Computed values

Compound & Theory & Binding energy E$_{b}$ [meV/Å^2] & Interfacial distance [Å] & Interface dipole potential step [eV] \\
\hline
bilayer with MgPSe$_{3}$ on top of HfS$_{2}$ & r2SCAN+rVV10 & 12.9 & 3.48 & -0.0842 \\
Bi2Te3 on Sb2Te3 & r2SCAN+rVV10 & 14.8 & 3.56 & 0.0242 \\
bilayer with PtSeTe on top of InSe & r2SCAN+rVV10 & 12.9 & 3.65 & -0.0656 \\
PtSSe on Mo0.5W0.5S2 & r2SCAN+rVV10 & 16.1 & 3.44 & -0.0373 \\